{"formula": "ordered MoRh6Sn0.5Ge0.5", "sg": "I4/mmm, #139", "xc": "PET-MAD-S 1.6 (machine-learned potential)", "aggregate shear-wave velocity VS [km/s]": 3.048, "Debye characteristic temperature from elastic data [K]": 418.1}